Calculations on a P-site vacancy close to the Al2O3/InP(001) interface (In-terminated substrate) (4.9 Å into the InP from interface 2, the lower cation-terminated (001) face of InP against Al2O3, at a site bonded to 4 In) with TASK (remark: one site in one model; the same calculation in HSE06 missed its lab check) yield an effective correlation energy U_eff at charge state +2 of -0.41 eV, an effective correlation energy U_eff at charge state +1 of 1.18 eV and an effective correlation energy U_eff at charge state 0 of -0.25 eV. With DFT-HSE06, we obtain for Cl on O's site next to N on O's site in beta-Ga2O3 (C2/m) (charge +1, spin 1/2, on the O site with 3 Ga at a mean 1.91 Å and the O site with 3 Ga at a mean 1.87 Å, about C1 symmetry, nucleus: Ga with 3 O at 1.83 to 1.86 Å and 1 N at 1.90 Å, 1.9 Å from the atom with the most spin) (remark: the isotropic part lacks core polarization) a smallest-magnitude principal value of the ⁶⁹Ga hyperfine tensor of -113 MHz, a ⁶⁹Ga A-tensor eigenvalue of intermediate magnitude of -120 MHz and a gallium-69 hyperfine parameter along the principal axis of strongest coupling of -123 MHz. With TASK on r²SCAN geometries, we obtain for bulk GaP (F-43m) in which 3.12% of the phosphorus sites are occupied by germanium (impurity density 7.7×10²⁰ cm⁻³) (periodic array of neutral dopants, at the undoped r2SCAN lattice, no spin-orbit coupling) (remark: not checked against measurements) a dopant scattering strength for holes 0.27 eV from the band edge at scattering vector 0.58 Å⁻¹, as rms matrix element times cell volume of 130 eV Å³. With HSE06 ΔSCF on r²SCAN+rVV10 geometries, we obtain for an F atom (in F4Mo; bonded to Mo; accepting an H bond from O; one of 2 alike) of the adsorbed product of the step O-H* + O-MoF5* → (O)2MoF4* + HF (earlier: MoF6 binds at O-H and loses F as HF) on a-InGaZnO4 with OH coverage of 6.9 nm⁻² (coverage 0.86 per nm²) (remark: its lab check passed, but had no case like this; one small patch, and a learned potential made the glass; the surface is metastable, as it has a lower form; the product may have lower forms; less sure, as electrons probably drifted into a level that the hole pulls down) an EB(F 1s) (adsorbate-free surface E_vac = 0, calibrated to one experimental line) of 689.41 eV. Calculations on In diffusion by exchange with a vacancy in trigonal Nb2N (P-31m, No. 162) (on Nb's site, paired with a vacancy of Nb) with RPBE on r²SCAN geometries (remark: not checked against measurements; activation energies built on it missed their lab check) yield a migration energy in the (001) plane of 3.19 eV, an Em (3D), upper bound of 3.61 eV and an E_saddle,max (solute hops) − E_min (solute–vacancy pair) of 0.84 eV. Calculations on an intermediate of the gas-phase protolysis PtCl2(CO)2 + CH3C(O)OH → Pt(CH3C(O)O)Cl(CO)2 + HCl (singlet, whose only reacting bonds are the old H-O and the new Pt-O) with PBE0-D3(BJ)//ωB97X-D3(BJ) (remark: not checked against measurements) yield a relative enthalpy ΔH at 298 K (isolated reactants taken as zero) of 20.9 kJ mol⁻¹. Calculations on PtO(MeCp) adsorbed on Pt(111) with r²SCAN+rVV10//rev-vdW-DF2 (remark: the same calculation in rev-vdW-DF2 missed its lab check; an adsorbate's ring lies on the surface, and has nearly left its metal) yield a formation energy relative to Pt(s), CH4(g), H2O(g) and H2(g) of 7.22 eV. Calculations on an ordered monolayer of the carboxylic acid C13H10O2 (R-COOH → RCOO* + H*, R = biphenyl-4-yl, H* on a surface anion) on bare monoclinic HfO2(001) (3.79 molecules per nm², 2 per cell) with rev-vdW-DF2 (remark: this kind of calculation missed its lab check; such changes were mostly too negative; the surface may rebuild to a lower form; includes a rearrangement of the surface) yield a ΔWF upon coating (vacuum-level offset, band bending not included) of -2.45 eV. With RPBE//r²SCAN+rVV10, we obtain for the removal of one surface atom as W(g) on initially unpassivated tungsten (110) surface with sulfur adsorbed to an areal density of 3.5 atoms/nm² (0.85 nm² cell) (remark: not checked against measurements; an upper bound) a lowest removal energy found among the sites, with any ligands supplied by the surface of 8.80 eV. Calculations on In-site W (W_In) in zinc-blende InP (net spin 2 μB at charge +1 and 1 μB at charge 0) with DFT-HSE06 yield a generalised configuration coordinate offset ΔQ between the +1 and 0 charge states of 1.36 amu^½ Å and a largest shift in atomic position between the relaxed +1 and 0 charge states of 0.04 Å. Calculations on the reaction [Pd(C2O4)(H2O)2] + C2O4²⁻ ⇌ [Pd(C2O4)2]²⁻ + 2 H2O in aqueous solution (ligand, in any protonation state: oxalate) with ωB97M-V/SMD//B3LYP-D4 with 12 explicit outer waters plus a DLPNO-CCSD(T) correction found without them (remark: the same calculation in ωB97M-V/SMD missed its lab check; the method's mean absolute error on like measurements is 2.3 log units) yield a log K for binding at 25 °C of 5.2. Calculations on water-induced Si–C bond rupture facilitated by aqueous NH3 in the organosilicate low-k model compound Si(OSiH3)(OH)2-CH3 (3 further explicit waters, etchant at 1 mol/L, associative path) with r²SCAN-D4/SMD//B3LYP-D4 (remark: this method missed its lab check; the change with temperature is unreliable) yield a log10 of the pseudo-first-order Eyring rate constant per bond in s⁻¹ at 80 °C and 1 mol/L etchant of -9.6.